We ran rev-vdW-DF2 on adsorbed Ir(CH2CHCH) on Ir(100) and found that its shortest bond from adsorbate Ir to surface Ir is 2.56 Å, its shortest bond from adsorbate C to surface Ir is 2.09 Å, its longest C-H bond length within the adsorbate is 1.10 Å, its longest Ir-C bond length within the adsorbate is 2.22 Å and its longest C-C bond length within the adsorbate is 1.49 Å.